[r2SCAN] CaGe(001) slab [Cmcm], 15.7 Å thick layer: density of states N(E) averaged over approximately E_F ± 0.2 eV = 0.177 states/eV per atom
[HSE06] wurtzite BN(101̄0) slab, 4.4 Å thick layer: conduction band minimum below the vacuum level = 1.01 eV; vs lab value: BN (cubic, F-43m): electron affinity -0.3 eV